{"compound": "a-InGaZnO4 model prepared by cooling at 270 K/ps", "system": "O atom (bonded to 1 In, 2 Ga and 1 Zn; 2.53 Å from the defect) at an O vacancy holding one H (charge +1; as H on metal; the missing O was bonded to 1 In and 2 Zn; nearest metals Zn at 1.8 Å, In at 2.2 Å, Zn at 2.3 Å, In at 2.8 Å and Ga at 3.1 Å)", "method": "LAK on r2SCAN geometries", "remark": "such values missed their lab check; a learned potential made the glass; includes a lasting rearrangement of the glass", "oxygen-17 quadrupolar coupling C_Q [MHz]": 1.71}